Calculated properties

* Ba2 Cu1 Pd4 Sn3 [P-4m2, no. 115]: r2SCAN DOS within ~0.4 eV of E_F 0.545 states/eV per atom
* Au1 O1 Sc3 [I4/mcm, no. 140]: vdW-DF-cx DOS within ~0.4 eV of E_F 0.490 states/eV per atom
* Pt3 Si1 [C2/m, no. 12], substitutional In impurity at the Si site, 1 in 8: PBEsol DOS within ~0.4 eV of E_F 0.383 states/eV per atom
* Al1 In2 Zr1 [I4/mmm, no. 139]: HSE03 DOS within ~0.4 eV of E_F 0.296 states/eV per atom
* Ga1 Mo1 Nb1 Ti1 [P4mm, no. 99]: r²SCAN+SOC DOS within ~0.4 eV of E_F 0.478 states/eV per atom
* As1 C2 In1 Ta4 [P-6m2, no. 187], neutral In vacancy, 32-atom cell: PBEsol DOS within ~0.4 eV of E_F 0.379 states/eV per atom
* Nb5 Rh1 Ta2 [I4/mmm, no. 139], neutral Ta vacancy, 32-atom cell: r²SCAN+SOC DOS within ~0.4 eV of E_F 0.880 states/eV per atom
* Mo6 Nb1 V1 [P4/mmm, no. 123]: AM05 DOS within ~0.4 eV of E_F 0.554 states/eV per atom
* Mo1 Si1 Ti1 [P31m, no. 157], substitutional Hf impurity at the Ti site, 1 in 9: TM DOS within ~0.4 eV of E_F 0.829 states/eV per atom
* C1 Ge2 [I4₁/amd, no. 141], neutral native Ge interstitial, 30-atom cell: r²SCAN-L DOS within ~0.4 eV of E_F 0.138 states/eV per atom
* Ti2AlC MAX phase [P63/mmc], Pb substituting for Al, 12.5% Pb: r2SCAN DOS within ~0.4 eV of E_F 0.344 states/eV per atom
* AlB2-type MnB2 [P6/mmm], Sn substituting for Mn, 1 in 8: GAM (remark: doubtful: it relaxed to a cell whose proportions differ from the given one's by over 8%) DOS within ~0.4 eV of E_F 0.337 states/eV per atom, spin polarisation of the electronic states near the Fermi level -17.90 %, total spin magnetic moment of the cell 3.167 μ_B, highest spin magnetic moment among all atomic sites 2.427 μ_B